Computed values

Calculations on Ba2SiAs3 in Cmce with r2SCAN+rVV10 yield a resistivity times mean free path along worst axis of 152 ×10⁻¹⁶ Ω m².

Calculations on the niobium tin boride Nb4SnB3 in P6_3/mmc with r²SCAN yield a resistivity times mean free path along worst axis of 38.8 ×10⁻¹⁶ Ω m².

With r²SCAN, we obtain for the La-Mg compound LaMg15 in P-6m2 a resistivity times mean free path along worst axis of 39.3 ×10⁻¹⁶ Ω m².

Calculations on the Zr-Nb-Ru compound ZrNb3Ru4 in Pmmm with r²SCAN yield a resistivity times mean free path along worst axis of 11.7 ×10⁻¹⁶ Ω m² and a spin polarisation of current of 4 %.

With r²SCAN, we obtain for the titanium molybdenum antimonide Ti8MoSb2 in Immm a resistivity times mean free path along worst axis of 60.6 ×10⁻¹⁶ Ω m².

With r²SCAN, we obtain for the Sc-Cr-Mn compound Sc2CrMn3 in P6_3/mmc a resistivity times mean free path along worst axis of 36.4 ×10⁻¹⁶ Ω m².

Calculations on Mg4RuPtGe2 in P-6m2 with r²SCAN yield a resistivity times mean free path along worst axis of 937 ×10⁻¹⁶ Ω m².

With r²SCAN, we obtain for the Fe-Ir-Al compound FeIr4Al5 in P4/mmm a resistivity times mean free path along worst axis of 35.1 ×10⁻¹⁶ Ω m².

With r²SCAN, we obtain for the Ba-Ag-Ga compound BaAgGa11 in C2/m a resistivity times mean free path along worst axis of 16.7 ×10⁻¹⁶ Ω m².

With r²SCAN, we obtain for Y4AsS2 in C2/m a resistivity times mean free path along worst axis of 40.3 ×10⁻¹⁶ Ω m².

Calculations on Pd3Pt2Ga2 in C2/m with r²SCAN yield a resistivity times mean free path along worst axis of 12.8 ×10⁻¹⁶ Ω m².

With r2SCAN+rVV10, we obtain for Cu3TeS in P2_1/m a resistivity times mean free path along worst axis of 42.3 ×10⁻¹⁶ Ω m².

With r²SCAN, we obtain for omega-Fe in P6/mmm a resistivity times mean free path along worst axis of 8.47 ×10⁻¹⁶ Ω m² and a spin polarisation of current of 50 %.

With r2SCAN+rVV10, we obtain for the Sm-Bi compound Sm3Bi7 in Immm a resistivity times mean free path along worst axis of 47.7 ×10⁻¹⁶ Ω m².

With r²SCAN, we obtain for the La-Ni-Sn compound La3Ni8Sn in R3m a resistivity times mean free path along worst axis of 30.5 ×10⁻¹⁶ Ω m² and a spin polarisation of current of 8 %.

With r²SCAN, we obtain for the vanadium aluminum hydride V5Al2H2 in C2/m a resistivity times mean free path along worst axis of 51.6 ×10⁻¹⁶ Ω m².

Calculations on NbFe4B2 in Cmmm with r²SCAN yield a resistivity times mean free path along worst axis of 16.3 ×10⁻¹⁶ Ω m² and a spin polarisation of current of 50 %.

With r²SCAN, we obtain for the calcium nickel silicide CaNi9Si3 in C2/m a resistivity times mean free path along worst axis of 18.0 ×10⁻¹⁶ Ω m².

With r²SCAN, we obtain for MgTi5Co6 in Immm a resistivity times mean free path along worst axis of 30.2 ×10⁻¹⁶ Ω m² and a spin polarisation of current of 93 %.

With r²SCAN, we obtain for the Zr-Pt-Al compound Zr4PtAl in I422 a resistivity times mean free path along worst axis of 31.8 ×10⁻¹⁶ Ω m².

Calculations on Ce3RhPt2InPb2 in Amm2 with r²SCAN yield a resistivity times mean free path along worst axis of 58.1 ×10⁻¹⁶ Ω m² and a spin polarisation of current of -7 %.

Calculations on the Ag-Au compound Ag4Au in C2/m with r²SCAN yield a resistivity times mean free path along worst axis of 10.7 ×10⁻¹⁶ Ω m².

Calculations on VFePdPt in I-4m2 with r²SCAN yield a resistivity times mean free path along worst axis of 16.0 ×10⁻¹⁶ Ω m² and a spin polarisation of current of 31 %.

Calculations on the Mo-Co-Ru compound MoCo2Ru in P4/mmm with r²SCAN yield a resistivity times mean free path along worst axis of 8.51 ×10⁻¹⁶ Ω m².

Calculations on TiNi2Cu2 in Immm with r²SCAN yield a resistivity times mean free path along worst axis of 12.2 ×10⁻¹⁶ Ω m².

With r²SCAN, we obtain for the Ti-V-Mo compound TiV5Mo2 in I4/mmm a resistivity times mean free path along worst axis of 6.34 ×10⁻¹⁶ Ω m² and a spin polarisation of current of 9 %.

With r²SCAN, we obtain for the platinum copper boride Pt3CuB in R-3m a resistivity times mean free path along worst axis of 11.6 ×10⁻¹⁶ Ω m².

With r2SCAN+rVV10, we obtain for the Ba-Sr-Zn-Ga compound Ba2SrZn2Ga2 in R-3m a resistivity times mean free path along worst axis of 46.4 ×10⁻¹⁶ Ω m² and a spin polarisation of current of 44 %.

Calculations on the bismuth copper sulfide Bi2CuS4 in Pnma with r2SCAN+rVV10 yield a resistivity times mean free path along worst axis of 77.1 ×10⁻¹⁶ Ω m².

With r²SCAN, we obtain for the Hf-Co-Au compound HfCo2Au in P4/mmm a resistivity times mean free path along worst axis of 31.8 ×10⁻¹⁶ Ω m² and a spin polarisation of current of -26 %.

Calculations on the lithium hafnium tin sulfide LiHfSnS4 in Imma with r²SCAN yield a resistivity times mean free path along worst axis of 52.7 ×10⁻¹⁶ Ω m².

Calculations on the Rh-Pt-Cu compound Rh3Pt2Cu in C2/m with r²SCAN yield a resistivity times mean free path along worst axis of 10.0 ×10⁻¹⁶ Ω m² and a spin polarisation of current of 6 %.